We ran ωB97M-V/SMD//B3LYP-D4 with 12 explicit outer waters on MoOF(OH)3(H2O)⁻ (aq) (octahedral, doublet) and found that its net IAO charge on the outer-sphere waters is -0.13 e.
When aqueous [VF3(OH)(H2O)2]⁻ (octahedral, triplet) is calculated with ωB97M-V/SMD//B3LYP-D4 with 12 explicit outer waters, the net IAO charge on the outer-sphere waters is -0.22 e.
We ran ωB97M-V/SMD//B3LYP-D4 with 12 explicit outer waters on the aqueous [Zr(C6H5O3)(OH)(H2O)4]²⁺ ion (pentagonal bipyramidal, singlet, ligand bound by 1 carbonyl O and 1 phenolic O; ligand, in any protonation state: maltolate) and found that its net IAO charge on the outer-sphere waters is 0.59 e.
When Sn(SO4)(OH)(H2O)2⁻ (aq) (seesaw, singlet, ligand bound by 1 sulfuryl O; ligand, in any protonation state: sulfate) is calculated with ωB97M-V/SMD//B3LYP-D4 with 12 explicit outer waters, the net IAO charge on the outer-sphere waters is -0.25 e.
We ran ωB97M-V/SMD//B3LYP-D4 with 12 explicit outer waters on [WF(OH)5]²⁻(aq) (octahedral, triplet) and found that its net IAO charge on the outer-sphere waters is -0.69 e.
We ran ωB97M-V/SMD//B3LYP-D4 with 12 explicit outer waters on the aqueous [Ru(C3H4N2)2(H2O)4]²⁺ ion (octahedral, singlet, ligand bound by 2 ring N, protonated at ring N ×2; ligand, in any protonation state: imidazole) and found that its net IAO charge on the outer-sphere waters is 0.42 e.
When aqueous [Ni(C2H4NO2)3]⁻ (octahedral, triplet, ligand bound by 3 amine N and 3 carboxyl O; ligand, in any protonation state: glycinate) is calculated with ωB97M-V/SMD//B3LYP-D4 with 12 explicit outer waters, the net IAO charge on the outer-sphere waters is -0.52 e.
When the aqueous [Fe(C2H7NO)2(H2O)2]²⁺ ion (octahedral, quintet, ligand bound by 2 alcohol OH and 2 amine N, protonated at coordinated alcohol O ×2; ligand, in any protonation state: ethanolamine) is calculated with ωB97M-V/SMD//B3LYP-D4 with 12 explicit outer waters, the net IAO charge on the outer-sphere waters is 0.35 e.
We ran ωB97M-V/SMD//B3LYP-D4 with 12 explicit outer waters on [TiCl3(OH)2(H2O)]²⁻(aq) (octahedral, doublet) and found that its net IAO charge on the outer-sphere waters is -0.51 e.